Computed values

We ran PBEsol on HfO₂ in the orthorhombic Pbcn structure with 6.25% Sr and 12.5% Nb substitution on the cation sublattice (fully relaxed, single Hf₂₆Nb₄Sr₂O₆₄ SQS) (remark: not checked against measurements) and found that its energy relative to the polar Pca21 phase is 26.2 meV per formula unit.
We ran LDA on Hf₀.₂₅Zr₀.₇₅O₂:Ba (3.12 cat%) in the monoclinic P21/c phase with compensating V_O on 1.56% of sites (fully relaxed, single Zr₂₄Hf₇BaO₆₃ SQS) (remark: not checked against measurements) and found that its energy relative to the polar Pca21 phase is -25.8 meV per formula unit.
We ran PBEsol on HfO₂, tetragonal, S.G. P42/nmc, cation sites 3.12% Al and 3.12% V (fully relaxed, single Hf₃₀AlVO₆₄ SQS) (remark: the same calculation in r2SCAN+rVV10 missed its lab check; the tetragonal cell is distorted, and is tetragonal only on average) and found that its energy relative to the polar Pca21 phase is 26.3 meV per formula unit.
We ran r²SCAN+rVV10 on tetragonal (P42/nmc) HfO₂ doped with Ca on 3.12% of the cation sites, with compensating vacancies on 1.56% and uncompensated vacancies on 3.12% of the O sites (fully relaxed, single Hf₃₁CaO₆₁ SQS) (remark: this method missed its lab check; the tetragonal cell is distorted, and is tetragonal only on average) and found that its energy relative to the polar Pca21 phase is 47.5 meV per formula unit.
We ran LDA on antipolar orthorhombic (Pbca) HfO2 with Y on 6.25% of the cation sites and V on 6.25% of the cation sites (stress-free, one quasi-random Hf28Y2V2O64 cell) (remark: not checked against measurements) and found that its energy relative to the polar Pca21 phase is -12.8 meV per formula unit.
When HfO₂ in the orthorhombic Pbcn structure with 6.25% Mg and 12.5% Ta substitution on the cation sublattice (fully relaxed, single Hf₂₆Ta₄Mg₂O₆₄ SQS) is calculated with HSE06 on r²SCAN+rVV10 geometries (remark: not checked against measurements), the energy relative to the polar Pca21 phase is -21.2 meV per formula unit.
We ran PBEsol on tetragonal (P42/nmc) ZrO₂:Sc,H with Sc at a cation-site fraction of 6.25% and H at an anion-site fraction of 3.12% (fully relaxed, single Zr₃₀Sc₂O₆₂H₂ SQS) (remark: the same calculation in r2SCAN+rVV10 missed its lab check) and found that its energy relative to the polar Pca21 phase is 22.1 meV per formula unit.
We ran HSE06 on r²SCAN+rVV10 geometries on (Y, W):HfO₂, antipolar orthorhombic Pbca, Y/(all cations) = 6.25%, W/(all cations) = 3.12% (fully relaxed, single Hf₂₉Y₂WO₆₄ SQS) (remark: not checked against measurements) and found that its energy relative to the polar Pca21 phase is -12.6 meV per formula unit.
We ran LDA on monoclinic (P21/c) HfO2 with Gd on 12.5% of the cation sites and F on 6.25% of the anion sites (stress-free, one quasi-random Hf28Gd4O60F4 cell) (remark: not checked against measurements) and found that its energy relative to the polar Pca21 phase is -34.8 meV per formula unit.
When ZrO₂ (monoclinic, P21/c) with an S anion-site fraction of 6.25% (relaxed lattice, Zr₃₂O₆₀S₄ simulation cell) is calculated with HSE06 on r²SCAN+rVV10 geometries (remark: not checked against measurements), the energy relative to the polar Pca21 phase is -77.6 meV per formula unit.
When antipolar orthorhombic (Pbca) Hf0.5Zr0.5O2 with Ba on 6.25% of the cation sites and Ta on 12.5% of the cation sites (stress-free, one quasi-random Hf13Zr13Ta4Ba2O64 cell) is calculated with PBEsol (remark: not checked against measurements), the energy relative to the polar Pca21 phase is -16.1 meV per formula unit.
We ran r²SCAN+rVV10 on monoclinic (P21/c) ZrO2 with Ta on 6.25% of the cation sites and N on 3.12% of the anion sites (stress-free, one quasi-random Zr30Ta2O62N2 cell) (remark: not checked against measurements) and found that its energy relative to the polar Pca21 phase is -40.5 meV per formula unit.